DFT results

At the RPBE//rev-vdW-DF2 level, the reaction NbCl5* + Si* → NbCl4* + SiCl* on Si-terminated NbSi2(10-12) (remark: this method puts whole depositions too far uphill) shows an energy change of the surface reaction, each species adsorbed on its own of -0.67 eV.

At the rev-vdW-DF2 level, CHOH adsorbed on Al/Co-terminated CoAl(110) (remark: this method missed its lab check; some starts fell apart, so it may be short-lived) shows a reaction energy to form it from the gases CH4, H2O and H2 of 1.24 eV.

According to r²SCAN+rVV10, MoO2Cl2 adsorbed on a full inhibitor layer of (dimethylamino)trimethylsilane (bound by SiMe3(NMe2) → SiC3H9* + C2H6N*; 1.3 per nm²) on clean C54-TiSi2(001) (1.57 nm² supercell) (remark: not checked against measurements; the slab has a lower form) has an adsorption energy for molecular (undissociated) adsorption, negative if favorable of -4.90 eV.

According to r²SCAN+rVV10//rev-vdW-DF2, CH3C(CH2)(CH3)NH2(a) → CH3C(CH)(CH3)NH2(a) + H(a) on the Ru(0001) facet (remark: the same calculation in rev-vdW-DF2 missed its lab check) has an activation barrier relative to the adsorbed reactant of 0.36 eV.

According to rev-vdW-DF2//r²SCAN+rVV10, the reaction In(OiPr)* + iPrOH(g) → In(OiPr)2* + H* (on O) at a top In atom (originally bonded to 5 O) on clean In2O3(111) surface of the bixbyite phase (1.78 nm² surface cell) (remark: not checked against measurements; a state may be metastable) has a reaction energy for uptake of the ligand of -1.69 eV.

According to ωB97M-V/SMD//B3LYP-D4 with no outer waters, the aqueous [SnCl(OH)4(H2O)]⁻ ion (geometry: octahedral, multiplicity: 1) has a Wiberg index for the tin–chlorine bond of 0.58, a WBI_min(Sn–OH) of 0.55, a highest Wiberg bond index (WBI) between Sn and a hydroxide ligand of 0.57 and a Sn–O(water) Wiberg bond order of 0.22.

At the r²SCAN level, a Cu-for-Ga substitution in wurtzite GaN (#186) (M_tot = 2 μ_B at q = 0, M_tot = 1 μ_B at q = -1) (remark: the carrier changes its orbital on the way; from an extrapolated curve; such barriers missed their lab check, and real ones can be far lower) shows a classical electron trapping barrier from configuration-coordinate potential energy curves, defect charge 0 before capture of 0.74 eV and a ΔEb for hole capture, q = -1 (classical, from potential energy curves along the configuration coordinate) of 0.28 eV.

At the harmonic transition-state theory on rev-vdW-DF2 level, the reaction SiBrCH3* → CH3* + SiBr* on Si-terminated TiSi(210) (axes b < c < a) (remark: this method missed its lab check on barriers) shows a lg(k_fwd/s⁻¹) at 200 °C of 0.8, a lg(k_fwd/s⁻¹) at 300 °C of 3.0, a lg(k_fwd/s⁻¹) at 400 °C of 4.5 and a log10 of the backward rate constant in site⁻¹ s⁻¹ at 300 °C and unit coverages of 9.0.

According to B2GP-PLYP-D3(BJ)//ωB97X-D3(BJ), gaseous RhCp (name: (cyclopentadienyl)rhodium) (remark: not checked against measurements) has an adiabatic ionization energy of 6.43 eV, an EA_vert of 0.60 eV, an EA_ad of 0.62 eV and a VDE of the anion of 0.67 eV.

At the HSE06-D3(BJ)//r²SCAN+rVV10 with a CCSD(T) cluster correction level, the etch step (*Si)3Si(NH2) + HF(g) → (*Si)2SiF(NH2) + *SiH (HF breaking the Si-Si back bond) on Si(111), with one H on each top Si atom (1.15 nm² cell) (remark: not checked against measurements) shows a ΔE_ads prior to reaction (< 0 when bound) of -0.44 eV and a product energy relative to the separated reactants of -0.32 eV.

At the r²SCAN + Boltzmann transport with a constant mean free path level, Al2Y (Fd-3m) (r2SCAN structure) (remark: not checked against measurements) shows an orbital contribution to the transverse MR ratio (3-axis avg., B·λ = 100 T·nm) of 2.0 %, an orbital contribution to the transverse MR ratio (3-axis avg., B·λ = 1000 T·nm) of 51 %, a longitudinal orbital magnetoresistance Δρ/ρ at Bℓ = 100 T nm, averaged over three axes of 1.2 % and a longitudinal orbital magnetoresistance Δρ/ρ at Bℓ = 1000 T nm, averaged over three axes of 21 %.

According to LAK on r²SCAN geometries, an O atom (bonded to 1 In, 2 Ga and 1 Zn; 3.95 Å from the defect) at interstitial H (charge -1; as H on metal; nearest metals Ga at 1.6 Å, In at 2.1 Å, Ga at 2.9 Å, Ga at 3.3 Å and Ga at 3.7 Å) in amorphous In-Ga-Zn oxide (In:Ga:Zn = 2:1:1) (remark: such values missed their lab check; a learned potential made the glass; usually not the lowest form at this charge; includes a lasting rearrangement of the glass) has a ¹⁷O NMR quadrupolar coupling parameter C_Q of 2.78 MHz.